{"compound": "trinickel silicide", "space_group": "Pm-3m, no. 221", "system": "Cu diffusing by the vacancy mechanism, on Ni's site, paired with a vacancy of Ni", "method": "DFT-r2SCAN", "Bader charge of Cu (in the lowest state) [e]": -0.02, "magnetic moment of Cu (in the lowest state) [μB]": 0, "relaxation volume (in the lowest state) [Å³]": -2.1, "shortest Cu-Ni distance (in the lowest state) [Å]": 2.41, "shortest Cu-Si distance (in the lowest state) [Å]": 2.46}
{"compound": "clean Si(100)-p(2×2) (buckled dimers) + 13.5 F/nm²", "system": "one impact of a neutral 15 eV Ar atom, incident along the normal, aimed at a point 0.1 Å from the highest atom, which is F, on a line that passes 0.10 Å from F 1.0 Å above the top and 1.01 Å from Si 0.2 Å below the top, slab at 0 K, at the moment of the greatest force on the projectile", "method": "r2SCAN molecular dynamics", "remark": "the total energy wasn't well conserved; one trajectory, not a mean", "kinetic energy of the projectile [eV]": 6.22}
{"compound": "Si-Si bond breaking in Si(OH)F-Si by F⁻/NH4⁺ in water, edge site, ten-atom Si cage with H termination, (100)-face cluster model", "system": "3 further explicit waters, etchant at 1 mol/L, its parts already together, associative path", "method": "PBE0-D3(BJ)/SMD//B3LYP-D4", "remark": "this method missed its lab check; in ωB97M-V/SMD it lies below a neighboring minimum, so is no barrier from that side", "Gibbs energy of the first transition state relative to the separated reactants (Si-F forms, 25 °C) [kJ/mol]": 26.1}
{"compound": "gas-phase dissociative ionization e⁻ + PtCpMe3 → PtCpMe2⁺ + CH3 + 2 e⁻", "method": "ωB97M-V//ωB97X-D3(BJ)", "remark": "not checked against measurements", "thermochemical threshold energy at 0 K [eV]": 9.20}
{"compound": "CuCl(110) facet", "system": "reaction Cu* + en(g) → Cu(en)* (en = ethylenediamine) at a top Cu atom (originally bonded to 3 Cl), 1.60 nm² cell", "method": "HSE06-D3(BJ)//r2SCAN+rVV10", "remark": "not checked against measurements; the whole slab distorted, so it may not be the real surface", "reaction energy of the ligand's uptake [eV]": -0.78}
{"compound": "beta-Ga2O3", "space_group": "C2/m", "system": "C on O's site next to a vacancy of O, on the O site with 4 Ga neighbours at a mean 2.01 Å and the O site with 3 Ga neighbours at a mean 1.87 Å, net spin 1 μB at charge -1 and 0 μB at charge -2, in a metastable form at charge -1", "method": "DFT-HSE06", "remark": "one charge is never the lowest (negative U); such values missed their lab check", "relaxation energy (charge -1, from the geometry of charge -2) [eV]": 1.07, "Huang Rhys factor (charge -1, from the geometry of charge -2)": 27, "effective phonon energy (charge -1, along the -1/-2 configuration coordinate) [meV]": 33, "relaxation energy (charge -2, from the geometry of charge -1) [eV]": 1.20, "Huang Rhys factor (charge -2, from the geometry of charge -1)": 26, "effective phonon energy (charge -2, along the -1/-2 configuration coordinate) [meV]": 40}
{"compound": "β-trisilicon tetranitride", "space_group": "P63/m, no. 176", "system": "Ti–vacancy complex (Ti_Si–V_N), on the N site with 3 Si neighbours at a mean 1.73 Å, net spin 1 μB at charge 0 and 0 μB at charge -1", "method": "DFT-r2SCAN", "mass-weighted displacement ΔQ between the charge states (0/-1) [amu^½ Å]": 1.47, "largest displacement of an atom between the charge states (0/-1) [Å]": 0.14}
{"compound": "zinc-blende ZnS", "system": "B replacing S", "method": "DFT-r2SCAN", "remark": "the spin is unsure; this charge state isn't settled", "local moment on the B atom (charge -2, in its PAW sphere) [μB]": 0.25}